Within r²SCAN, Sc$_8$Hf$_2$N$_9$ in P$\bar{1}$ is found to have a volume of 12.1 Å³/atom.
Within r²SCAN, half-Heusler TiPtGe in F-43m is found to have a volume of 17.5 Å³/atom.
RaBaTi$_2$Si$_3$O$_{12}$ in P2$_1$3 was studied in r²SCAN, where its volume equals 13.2 Å³/atom.
ZnTeO4 in P21/c was studied in r²SCAN, where its volume equals 11.3 Å³/atom.
BiInSn6Te8 in P4/mmm was studied in r²SCAN, where its volume equals 32.5 Å³/atom.
Ag$_2$Ge$_{13}$O$_{24}$ in P2$_1$/c was studied in GGA-PBEsol, where its volume equals 10.5 Å³/atom.
CsAgUTeS2 in Cmcm was studied in r²SCAN, where its volume equals 32.6 Å³/atom.
Within r2SCANh, RbGaH$_3$ in P2$_1$/c is found to have a volume of 18.7 Å³/atom.
NdBe$_2$BN$_3$H in Ama2 was studied in r²SCAN, where its volume equals 9.7 Å³/atom.
RbHgBr$_3$ in P4/mmm was studied in r2SCAN+rVV10, where its volume equals 31.8 Å³/atom.
Within r²SCAN, PbTi$_3$O$_7$ in R$\bar{3}$ is found to have a volume of 13.9 Å³/atom.
HgAl$_7$Cr$_7$TaSb$_8$O$_{48}$ in C2 was studied in r2SCAN+U, where its volume equals 10.3 Å³/atom.